Calculated properties

compound	system	functional	remark	result
amorphous HfO2 with 6.7 OH per nm²	tetrakis(dimethylamido)hafnium adsorbed on a full inhibitor layer of octylphosphonic acid (bound by OctPO3H2 + OH* → PC8H17O3* + H* + H2O; 5.0 per nm²), less one molecule per cell,, 1.19 nm² cell	r2SCAN+rVV10	one patch of a glass that a learned potential made; the reference layer relaxed to a lower form	shortest intermolecular H···H contact (molecule to inhibitor) 2.27 angstrom; Hf height of the precursor above the pristine layer's top heavy atom 0.4 angstrom; adsorbate net charge from Bader analysis 0.01 e
bare W(110)	bis(ethylcyclopentadienyl)ruthenium adsorbed on a full inhibitor layer of butanethiol (bound by BuSH → C4H9S* + ½ H2; 6.1 per nm²), less one molecule per cell,, 1.48 nm² cell	r2SCAN+rVV10	the reference layer relaxed to a lower form	shortest intermolecular H···H contact (molecule to inhibitor) 2.33 angstrom; Ru height of the precursor above the pristine layer's top heavy atom 3.3 angstrom; adsorbate net charge from Bader analysis 0.00 e
clean (0001) surface of ruthenium	bis(cyclopentadienyl)cobalt adsorbed on a full inhibitor layer of butanethiol (bound by BuSH → C4H9S* + ½ H2; 5.7 per nm²), 1.57 nm² supercell	r2SCAN+rVV10	-	shortest intermolecular H···H contact (molecule to inhibitor) 2.32 angstrom; Co height of the precursor above the pristine layer's top heavy atom 3.1 angstrom; adsorbate net charge from Bader analysis 0.02 e
bare TiN(100)	bis(N,N'-diisopropylacetamidinato)manganese adsorbed on a full inhibitor layer of aniline (bound by aniline → C6H6N* + ½ H2; 4.5 per nm²), less one molecule per cell,, 1.78 nm² cell	r2SCAN+rVV10	-	shortest intermolecular H···H contact (molecule to inhibitor) 2.11 angstrom; Mn height of the precursor above the pristine layer's top heavy atom 2.9 angstrom; adsorbate net charge from Bader analysis -0.01 e
clean (111) surface of copper	(2,4-dimethylpentadienyl)(ethylcyclopentadienyl)ruthenium adsorbed on a full inhibitor layer of butanethiol (bound by BuSH → C4H9S* + ½ H2; 6.1 per nm²), less one molecule per cell,, 1.48 nm² supercell	r2SCAN+rVV10	-	shortest intermolecular H···H contact (molecule to inhibitor) 2.28 angstrom; Ru height of the precursor above the pristine layer's top heavy atom 2.4 angstrom; adsorbate net charge from Bader analysis 0.01 e